First-principles data

Within ωB97M-V//ωB97X-D3(BJ), gaseous MoO2(Me-amd) (name: (N,N'-dimethylacetamidinato)dioxomolybdenum) is found to have a Mo 4d contribution to the orbital from which the electron is removed in vertical ionisation of 66 %, an O 2p contribution to the orbital from which the electron is removed in vertical ionisation of 22 %, a Mo 5s contribution to the orbital from which the electron is removed in vertical ionisation of 7 % and a root-mean-square orbital radius r_rms of the electron removed by vertical ionization of 1.4 angstrom.
Within ωB97M-V//ωB97X-D3(BJ), gaseous Mo(CO)3(PMe3) (name: tricarbonyl(trimethylphosphine)molybdenum) is found to have a Mo 4d contribution to the orbital from which the electron is removed in vertical ionisation of 69 %, an O 2p contribution to the orbital from which the electron is removed in vertical ionisation of 16 %, a C 2p contribution to the orbital from which the electron is removed in vertical ionisation of 12 % and a root-mean-square orbital radius r_rms of the electron removed by vertical ionization of 1.8 angstrom.
gaseous MoCp2Me (name: bis(cyclopentadienyl)(methyl)molybdenum) was studied in ωB97M-V//ωB97X-D3(BJ), where its Mo 4d contribution to the orbital from which the electron is removed in vertical ionisation equals 78 %, its C 2p contribution to the orbital from which the electron is removed in vertical ionisation equals 16 % and its root-mean-square orbital radius r_rms of the electron removed by vertical ionization equals 1.6 angstrom.
Within ωB97M-V//ωB97X-D3(BJ), gaseous MoHCl3 (name: trichlorohydridomolybdenum) is found to have a Mo 4d contribution to the orbital from which the electron is removed in vertical ionisation of 70 %, a Cl 3p contribution to the orbital from which the electron is removed in vertical ionisation of 27 % and a root-mean-square orbital radius r_rms of the electron removed by vertical ionization of 1.6 angstrom.
gaseous Mo(NMe2)4 (name: tetrakis(dimethylamido)molybdenum) was studied in ωB97M-V//ωB97X-D3(BJ), where its Mo 4d contribution to the orbital from which the electron is removed in vertical ionisation equals 91 %, its C 2p contribution to the orbital from which the electron is removed in vertical ionisation equals 6 % and its root-mean-square orbital radius r_rms of the electron removed by vertical ionization equals 1.4 angstrom.
Within ωB97M-V//ωB97X-D3(BJ), gaseous Mo(EtCp)2H (name: bis(ethylcyclopentadienyl)hydridomolybdenum) is found to have a Mo 4d contribution to the orbital from which the electron is removed in vertical ionisation of 76 %, a C 2p contribution to the orbital from which the electron is removed in vertical ionisation of 22 % and a root-mean-square orbital radius r_rms of the electron removed by vertical ionization of 1.6 angstrom.
Within ωB97M-V//ωB97X-D3(BJ), gaseous MoF4Cl (name: chlorotetrafluoromolybdenum) is found to have a Mo 4d contribution to the orbital from which the electron is removed in vertical ionisation of 60 %, a F 2p contribution to the orbital from which the electron is removed in vertical ionisation of 22 %, a Cl 3p contribution to the orbital from which the electron is removed in vertical ionisation of 13 %, a proportion of the orbital losing an electron on vertical ionization that is not described by the free atoms' occupied shells of 5 % and a root-mean-square orbital radius r_rms of the electron removed by vertical ionization of 1.4 angstrom.
gaseous Mo(NtBu)2H (name: bis(tert-butylimido)hydridomolybdenum) was studied in ωB97M-V//ωB97X-D3(BJ), where its Mo 4d contribution to the orbital from which the electron is removed in vertical ionisation equals 60 %, its N 2p contribution to the orbital from which the electron is removed in vertical ionisation equals 18 %, its Mo 5s contribution to the orbital from which the electron is removed in vertical ionisation equals 12 %, its proportion of the orbital losing an electron on vertical ionization that is not described by the free atoms' occupied shells equals 5 % and its root-mean-square orbital radius r_rms of the electron removed by vertical ionization equals 1.6 angstrom.
gaseous Mo(OMe)3 (name: trimethoxomolybdenum) was studied in ωB97M-V//ωB97X-D3(BJ), where its Mo 4d contribution to the orbital from which the electron is removed in vertical ionisation equals 77 %, its O 2p contribution to the orbital from which the electron is removed in vertical ionisation equals 16 % and its root-mean-square orbital radius r_rms of the electron removed by vertical ionization equals 1.4 angstrom.
Within ωB97M-V//ωB97X-D3(BJ), gaseous MoFCl4 (name: tetrachlorofluoromolybdenum) is found to have a Mo 4d contribution to the orbital from which the electron is removed in vertical ionisation of 56 %, a Cl 3p contribution to the orbital from which the electron is removed in vertical ionisation of 41 % and a root-mean-square orbital radius r_rms of the electron removed by vertical ionization of 1.8 angstrom.
gaseous MoCl(NH2) (name: amidochloromolybdenum) was studied in ωB97M-V//ωB97X-D3(BJ), where its Mo 4d contribution to the orbital from which the electron is removed in vertical ionisation equals 44 %, its Mo 5s contribution to the orbital from which the electron is removed in vertical ionisation equals 38 %, its N 2p contribution to the orbital from which the electron is removed in vertical ionisation equals 8 %, its Cl 3p contribution to the orbital from which the electron is removed in vertical ionisation equals 4 %, its proportion of the orbital losing an electron on vertical ionization that is not described by the free atoms' occupied shells equals 5 % and its root-mean-square orbital radius r_rms of the electron removed by vertical ionization equals 1.6 angstrom.
Within ωB97M-V//ωB97X-D3(BJ), gaseous Mo(CO)2 (name: dicarbonylmolybdenum) (remark: a ground state's spin is unsure) is found to have a Mo 4d contribution to the orbital from which the electron is removed in vertical ionisation of 72 %, an O 2p contribution to the orbital from which the electron is removed in vertical ionisation of 16 %, a C 2p contribution to the orbital from which the electron is removed in vertical ionisation of 10 % and a root-mean-square orbital radius r_rms of the electron removed by vertical ionization of 1.6 angstrom.
gaseous MoI4 (name: molybdenum tetraiodide) was studied in ωB97M-V//ωB97X-D3(BJ), where its Mo 4d contribution to the orbital from which the electron is removed in vertical ionisation equals 56 %, its I 5p contribution to the orbital from which the electron is removed in vertical ionisation equals 43 % and its root-mean-square orbital radius r_rms of the electron removed by vertical ionization equals 2.1 angstrom.
Within ωB97M-V//ωB97X-D3(BJ), gaseous MoF2Cl3 (name: trichlorodifluoromolybdenum) is found to have a Mo 4d contribution to the orbital from which the electron is removed in vertical ionisation of 55 %, a Cl 3p contribution to the orbital from which the electron is removed in vertical ionisation of 40 % and a root-mean-square orbital radius r_rms of the electron removed by vertical ionization of 1.7 angstrom.
gaseous MoOCl(OEt) (name: chloro(ethoxo)oxomolybdenum) was studied in ωB97M-V//ωB97X-D3(BJ), where its Mo 4d contribution to the orbital from which the electron is removed in vertical ionisation equals 65 %, its Cl 3p contribution to the orbital from which the electron is removed in vertical ionisation equals 16 %, its O 2p contribution to the orbital from which the electron is removed in vertical ionisation equals 15 % and its root-mean-square orbital radius r_rms of the electron removed by vertical ionization equals 1.6 angstrom.
gaseous Mo(C4H6)(CO)2 (name: (butadiene)dicarbonylmolybdenum) was studied in ωB97M-V//ωB97X-D3(BJ), where its Mo 4d contribution to the orbital from which the electron is removed in vertical ionisation equals 72 %, its C 2p contribution to the orbital from which the electron is removed in vertical ionisation equals 12 %, its O 2p contribution to the orbital from which the electron is removed in vertical ionisation equals 12 % and its root-mean-square orbital radius r_rms of the electron removed by vertical ionization equals 1.7 angstrom.